First-principles data

| Formula | Symmetry | Theory | Result |
|---|---|---|---|
| ordered MgRuSn₀.₅Ge₀.₅ | P4mm, No. 99 | DFT-r2SCAN | ratio of absorption cross-section to particle volume for a small sphere suspended in water at wavelengths of 400 to 700 nm 17 μm²/μm³; ratio of absorption cross-section to particle volume for a small sphere suspended in water at wavelengths of 700 to 1350 nm 3.9 μm²/μm³ |
| Hg₃PuO₂F₆ | Cmmm, No. 65 | r2SCAN+rVV10 | NN Hg–O separation 2.01 Å; NN Pu–F separation 2.16 Å; d_NN(F–F) 2.36 Å |